CH₃CH₂CH₂CH₃ on the (110) surface of tungsten | rev-vdW-DF2 | C–C bond length in the adsorbate: 1.52 Å
(10-13)[1-210] symmetric tilt grain boundary in hcp Zr | PBEsol (remark: not checked against measurements; the work of separation may be too high) | interfacial work of separation: 3.60 J m-2
gaseous Ru(CO)3(PMe3), name: tricarbonyl(trimethylphosphine)ruthenium | ωB97M-V without VV10//ωB97X-D3(BJ) | μ: 5.46 D
clean Ru(0001) vs. a-Si₃N₄ bearing 4.3 NH₂/nm² and 4.3 NH/nm², initial uptake of tetrakis(dimethylamido)titanium after the inhibitor (dimethylamino)trimethylsilane (100 Pa; a full layer wherever it stays), precursor partial pressure 10 Pa | transition-state theory on r²SCAN+rVV10 (no better than guessing on published processes) (remark: this method missed its lab check on sticking probabilities; first steps on ideal surfaces, not a film's selectivity; one patch of a glass that a learned potential made; the limits are for a further step that takes 1 s or no time; the slab has a lower form; this approach missed its lab check on selectivity; uptake on Ru(0001) may be too high) | log10 uptake-rate ratio, Ru(0001) over Si₃N₄, at 150 °C (lower bound): -13.0 | log10 uptake-rate ratio, Ru(0001) over Si₃N₄, at 250 °C (lower bound): -11.1 | log10 uptake-rate ratio, Ru(0001) over Si₃N₄, at 350 °C (lower bound): -9.7 | orders of magnitude by which uptake on Ru(0001) is faster than on Si₃N₄ at 150 °C, upper limit: -11.6 | orders of magnitude by which uptake on Ru(0001) is faster than on Si₃N₄ at 250 °C, upper limit: -9.8 | orders of magnitude by which uptake on Ru(0001) is faster than on Si₃N₄ at 350 °C, upper limit: -8.6
polar orthorhombic (Pca21) ZrO2 with Gd on 6.25% of the cation sites and Ta on 6.25% of the cation sites, stress-free, one quasi-random Zr28Gd2Ta2O64 cell | LDA (remark: not checked against measurements) | unit-cell dimension a: 5.220 Å | lattice constant b: 5.030 Å | lattice constant c: 5.044 Å
methylated amorphous SiO₂ with 2.8 Si-CH₃/nm² and 1.4 OH/nm² (model of SiOCH), reaction O-H* + Ge2H6 → O-GeH2(GeH3)* + H2, in-plane cell area 1.45 nm² | r²SCAN+rVV10 (remark: not checked against measurements; one patch of a glass that a learned potential made; the slab may have a lower form) | reaction energy from the separated reactants to the adsorbed products: -0.43 eV | reaction energy including product desorption, relative to the separated reactants: -0.38 eV | desorption energy of the gaseous by-product: 0.05 eV
amorphous In-Zn oxide (In:Zn = 2:1), In atom (neighbours O at 2.12, 2.14, 2.16 and 2.20 Å; nearest metal Zn at 2.88 Å; 2.07 Å from the defect) with the most spin in its sphere at an O vacancy (charge +1; the missing O was bonded to 1 In and 2 Zn; nearest metals Zn at 1.8 Å, In at 2.1 Å, Zn at 2.5 Å, In at 3.5 Å and In at 3.5 Å) | r²SCAN (remark: a learned potential made the glass; this form is never the stable one in HSE06) | N_s↑ − N_s↓ in the atom's PAW sphere: 0.076 electrons | p-projected spin density integrated over the atomic PAW sphere: 0.084 electrons | d-projected spin population within the atomic PAW sphere: 0.010 electrons
amorphous indium-zinc oxide (1:3 In:Zn), Zn atom (bonded to 4 O; 2.62 Å from the defect) at interstitial H (charge +1; as a hydroxyl; nearest metals Zn at 2.5 Å, Zn at 2.5 Å, Zn at 2.6 Å, Zn at 2.6 Å and Zn at 2.6 Å) | r²SCAN (remark: such values missed their lab check; a learned potential made the glass; includes a lasting rearrangement of the glass) | C_Q(⁶⁷Zn): 27.9 MHz | EFG asymmetry parameter η: 0.27
XeF2 adsorbed on bare α-Al2O3(0001), coverage 0.73 per nm², intact | rev-vdW-DF2//r²SCAN+rVV10 (remark: not checked against measurements; at best metastable, as a reacted form is lower in r2SCAN+rVV10) | adsorption energy (negative if bound): -1.35 eV
YPd₂Ge (Pnma, orthorhombic), DFT structure at the r2SCAN level, a axis longest and c shortest | r²SCAN + Boltzmann transport with a constant mean free path (remark: this method missed its lab check; the bands' parts of the mean Hall coefficient nearly cancel, so unequal scattering could change even its sign; so anisotropic that a polycrystal's value can lie far from the mean) | apparent charge-carrier density from the modulus of the mean Hall constant at 295 K: 1.85 ×10²² cm⁻³ | Hall mobility at 295 K normalized to a 1 nm mean free path: 1.05 cm²/Vs
TiN/o-Hf₀.₅Zr₀.₅O₂/TiN stack in short circuit ((001)-oriented Pca2_1 film, Ti-terminated (111) electrodes), 8 cation planes thick, ordered alloy, rock-salt TiN strained to fit the film, abrupt single-domain model, polarization counted from cubic fluorite, polarized from bottom to top, with one O vacancy between cation planes 5 and 6 from the bottom, on a site that is fourfold in the bulk, one per 79 Å², neutral cell, planes counted from the interface that the polarization points away from | r²SCAN+rVV10 (remark: not checked against measurements; the film became distorted at an interface) | change in band position relative to the Fermi level in cation plane 7 on introducing the defect: -0.01 eV | change in band position relative to the Fermi level in cation plane 8 on introducing the defect: -0.01 eV
HfZrO₄ (P-1, triclinic), Si interstitial, ordered alloy | r²SCAN | nearest-neighbor Si-O distance (charge state +4): 1.71 Å | nearest-neighbor Si-O distance (charge state +2): 1.68 Å | nearest-neighbor Si-O distance (charge state 0): 1.80 Å
amorphous gallium-zinc oxide (1:2 Ga:Zn), Zn atom (neighbours O at 1.88, 1.94, 1.97 and 2.01 Å; nearest metal Ga at 2.98 Å; 5.96 Å from the defect) at an O vacancy holding one H (charge 0; as H on metal; the missing O was bonded to 4 Zn; nearest metals Zn at 1.7 Å, Zn at 2.0 Å, Zn at 2.3 Å, Zn at 2.7 Å and Zn at 3.2 Å) | LAK on r²SCAN geometries (remark: not checked against measurements; a learned potential made the glass; it may ionize in a larger cell; the isotropic part lacks core polarization; this form is never the stable one in HSE06) | isotropic part of the ⁶⁷Zn hyperfine interaction: 14.6 MHz | principal value of A(⁶⁷Zn) with the smallest magnitude: 13.2 MHz | principal ⁶⁷Zn HFCC (middle in magnitude): 13.8 MHz | principal ⁶⁷Zn HFCC (largest in magnitude): 16.8 MHz
one Rh atom on a free-standing pristine PtS₂ monolayer with the octahedral 1T structure | r²SCAN+rVV10 (remark: this method missed its lab check; may not be converged) | relative energy of the permeation transition state (reference: isolated atom): -0.65 eV | transition-state energy for passing through the sheet, relative to bulk Rh: 5.13 eV
Ir(111) slab with a p(2×2) array of O adatoms in threefold fcc positions (¼ monolayer), surface O atom (bonded to Ir, and to W of the adsorbate; 0.8 Å above the adsorbate-free surface's top heavy atom) beside intact adsorbed WCl5, at a coverage of 0.98/nm² | PBEsol ΔSCF on r²SCAN+rVV10 geometries (remark: its lab check passed, but had no case like this; a bond of the surface opens) | O 1s BE (vs. E_F, one-point calibration to experiment): 530.91 eV
otherwise H-covered 4H-SiC(0001) with bilayer steps, reaction C2H5* → H* + C2H4(g) (β-hydride elimination; the group's β H atom goes to the C atom that bore the alkyl) at two neighbouring atoms of a step's edge (C-C2H5 and C-H), 2.62 nm² cell | ωB97M-V//r²SCAN+rVV10 (remark: not checked against measurements; a lower path may exist) | reaction barrier: 3.78 eV | reverse barrier from the adsorbed products: 3.52 eV
Ni(110) surface carrying 1.5 adsorbed hydrogen atoms per nm², with no termination before adsorption, 0.68 nm² slab cell | r²SCAN+rVV10 (remark: from a provisional projection; its electronic state is in doubt) | initial-state average ICOHP of the back bonds to Ni left unbroken, for surface Ni that gains 1 added H neighbors: -1.12 eV | bond-averaged ICOHP for intact back bonds from surface Ni with 1 added H to neighboring Ni, after modification: -1.02 eV
a-InGaZnO₄ (low density, 4.75 g/cc), In atom (with a share of the trapped electrons; neighbours O at 2.17 and 2.26 Å; nearest metal Zn at 3.33 Å; 3.12 Å from the defect) at interstitial H (charge -1; as a hydroxyl; nearest metals Ga at 2.5 Å, Zn at 2.7 Å, In at 2.8 Å, In at 3.1 Å and In at 3.1 Å) | r²SCAN (remark: such values missed their lab check, which had only other elements; a learned potential made the glass; metals trap two of the electrons, and in HSE06 such forms are almost never as stable as charge +1; includes a lasting rearrangement of the glass; the sign means little, as η is near 1) | indium-115 quadrupolar coupling C_Q: -324 MHz | EFG asymmetry parameter η: 0.96
imidazole adsorbed on Si0.5Ge0.5(100)-(2×1), with one H on each dimer atom, coverage 0.82 per nm², intact | r²SCAN+rVV10 (remark: one random arrangement of the alloy) | shortest nonbonded H···H distance between adsorbate and surface: 1.97 Å
Ru (P63/mmc), C migration by the interstitial mechanism | r²SCAN (remark: this method missed its lab check on diffusivities) | classical energy barrier to three-dimensional migration (no ZPE): 1.56 eV | 3D migration energy barrier E_m with zero-point correction: 1.54 eV
a Ga dangling bond (backed by three N) near the interface of SiO2 on GaN(1-100), 0.7 Å into the GaN from interface 1, total charge 0, reaction: Ga• + H2 → Ga-H + H | HISS (remark: one path at one site in one model; the end was held apart, and is no minimum; not checked against measurements) | ΔE_FS vs. DB⁰ + H₂(g): 1.32 eV
gaseous Pt(allyl)2 | ωB97M-V//PBE0-D3(BJ) | spin multiplicity 2S+1 of the electronic ground state: 1
acac adsorbed on Co/Si-terminated CoSi(100), acac: acetylacetonate | rev-vdW-DF2 | minimum adsorbate–surface O–Si distance: 1.71 Å | minimum adsorbate–surface C–Co distance: 2.10 Å | r_max(C–C), adsorbate-internal bonds: 1.51 Å | maximum C–O bond distance in the adsorbate: 1.41 Å
gas-phase ion-pair formation e⁻ + Si(OEt) → Si⁻ + OEt⁺ (rearranged) + e⁻ | CCSD(T)//ωB97X-D3(BJ) (remark: not checked against measurements) | thermochemical reaction threshold ΔE(0 K): 9.46 eV
Cu₂O(100) with bridging OH at an areal density of 5.6/nm², standing in for copper's native oxide, reaction O-H* + HfCp(NMe2)3 → O-Hf(C5H5)(NMe2)2* + HNMe2 (HfCp(NMe2)3 = (cyclopentadienyl)tris(dimethylamido)hafnium), in-plane cell area 1.43 nm² | r²SCAN+rVV10 (remark: not checked against measurements) | reaction energy from the separated reactants to the adsorbed products: -1.89 eV | reaction energy including product desorption, relative to the separated reactants: -1.66 eV | desorption energy of the gaseous by-product: 0.23 eV
gas-phase reaction e + BH₂(CO) → CO⁺ + BH₂ + 2e | ωB97M-V//ωB97X-D3(BJ) (remark: not checked against measurements; unsure, as CCSD(T) disagrees) | thermochemical reaction threshold ΔE(0 K): 16.49 eV
(201)-oriented PdAl surface (P2₁3, cubic), outer planes as cut: Pd/Al/Al/Al at depths of 0.0/0.2/0.5/0.9 Å | r²SCAN+rVV10//rev-vdW-DF2 (remark: not checked against measurements) | electron work function: 4.2 eV
clean (110)-oriented GaAs surface, surface Ga atom (bonded to 3 As, and to C of the adsorbate; 0.1 Å below the adsorbate-free surface's top heavy atom) beside reacted GaMe3 (split into C2H6Ga (on As) and CH3 (on Ga)), at a coverage of 0.74/nm² | r²SCAN ΔSCF on r²SCAN+rVV10 geometries (remark: its lab check passed, but had no case like this; other products may be lower) | E_B(Ga 2p3/2) − E_B(substrate Ga 2p3/2): -0.40 eV | Ga 2p3/2 CLS in the initial-state approximation, relative to the substrate peak: -0.68 eV | final-state contribution to the Ga 2p3/2 core-level shift relative to the substrate peak: 0.28 eV
the gas-phase dissociation PbOF2 → PbF2 + O | r²SCAN-D4//ωB97X-D3(BJ) (remark: not checked against measurements) | bond dissociation energy (BDE) at 0 K: 0.71 eV
amorphous Ta₂O₅ with 4.7 OH per 100 Å² of surface, reaction [C6H5N]H* + MoO2Cl2 → [C6H5N]MoOCl2(OH)* at a full inhibitor layer of aniline (bound by aniline + OH* → C6H6N* + H2O; 3.9 per nm²), at a gas pressure of 10 Pa, in a 1.27 nm² simulation cell | transition-state theory on r²SCAN+rVV10 (remark: not checked against measurements; one patch of a glass that a learned potential made; the slab has a lower form; with estimated vibrations) | Arrhenius activation energy of the reaction from the adsorbed state at 400 °C: 1.19 eV | log10 of the prefactor of the reaction from the adsorbed state in s⁻¹ at 400 °C: 10.8 | log10 of the forward rate constant from the adsorbed state (s⁻¹) at 400 °C: 1.9 | log10 of the reverse rate constant in s⁻¹ at 400 °C: 10.0 | log10 of the site-normalised forward rate (s⁻¹) at 400 °C, reverse step neglected: -7.4
the reaction chain-C6* → CCCCC* + C* on Al-terminated Al3Ta(110), chain-C6: a chain of bare carbon atoms | rev-vdW-DF2 | transition-state C–C bond length for the bond being broken: 2.26 Å | imaginary frequency of the transition state (magnitude, rigid slab): 197 cm⁻¹ | net Bader charge of the adsorbate at the transition state: -6.56 e | zero-point energy contribution to the forward activation barrier: -0.02 eV
wet-etch step in which aqueous F⁻ breaks the Si-N bond of the SiCN cluster model Si(NH₂)₃-NHCH₃, explicit solvation by 3 further H2O, 1 mol dm⁻³ etchant, by an associative mechanism | r²SCAN-D4/SMD//B3LYP-D4 (remark: this method missed its lab check; ωB97M-V's Si-N barriers are far below those from measured etch rates) | Gibbs free energy of activation ΔG‡ at 25 °C for the greatest climb from the reactants or any previously reached minimum: 66.3 kJ mol⁻¹ | base-10 logarithm of the per-bond Eyring rate in s⁻¹ at 25 °C and an etchant concentration of 1 mol L⁻¹: 1.2